First-principles data

crystal  space group  system  functional  result
spinel In2CdO4  -  -  PBEsol  heat of formation -1.5 eV atom⁻¹
Sb2Te3  R-3m  sheet, 3 layers  revPBE+D3  electron affinity 4.3 eV
Zr  -  (11-20)-oriented film, roughly 8 angstroms thick  r2SCAN  density of states N(E) averaged over approximately EF ± 0.2 eV 0.969 states/eV per atom
VTl3Se4  I-43m  -  PBEsol  unit-cell parameter a 7.658 Å
InAuSe2  R3m  nanosheet, 2-layer  LDA  density of states N(E) averaged over approximately EF ± 0.2 eV 0.160 states/eV per atom
(110)-oriented CuPt surface  P4mm  5.8 Å thick  PBE  electron work function 5.3 eV
TiZrGe2Si2  P2  substitutional Hf impurity at the Ti site (Hf_{Ti}) (10-fold site), 16.7% Hf doping  PBE  unit-cell parameter a 5.082 Å; lattice constant b 8.713 Å; lattice parameter c 5.148 Å; ⟨d⟩ from the doped site to its 10 NNs 2.852 Å; change in cell volume per atom 0.959 %
In2Ga3BAl2P8  Pm  -  PBEsol  empirical-model Hv 7.096 GPa; longitudinal sound velocity vl (polycrystalline) 6.163 km/s; transverse sound velocity vt of the polycrystalline aggregate 3.486 km/s; Debye temperature from elastic constants 424.1 K
ScAl2N3  Cc  -  vdW-DF-cx  harmonic average of the effective mass of holes over crystal directions 0.779 m₀
BiSbTe3  P2/m  nanosheet, 2-layer  PBE+D3(BJ)  electron affinity 4.3 eV
NiPt  R-3m  (10-10) surface, 4.7 Å film  PET-OMat-S (machine-learned potential)  E_surf 1.9 J m⁻²
thenardite (Na2SO4)  Fddd  (001)-oriented surface, 9.4 Å thick  PBE  E_surf 0.3 J m⁻²
BiSb3Se3Te3  Cm  -  PBE  closest atom–atom distance 2.716 Å
CdZnGeO4  Pmma  -  PBE  heat of formation -1.3 eV atom⁻¹
(001)-oriented Ga3Os surface  P42/mnm  10.1 Å thick  vdW-DF2  electron work function 4.7 eV
GeSnO4  Cmmm  N substituting for O (next to 2 Ge and 1 Sn), 1 in 16  HSE06@PBE  theoretical largest spacing between adjacent energy levels near the Fermi level 2.802 eV; theoretical gap between the highest occupied and lowest unoccupied levels 2.802 eV; net magnetic moment of the simulation cell (spin only) 1 μB; largest single-site spin moment (m_max) 0.314 μB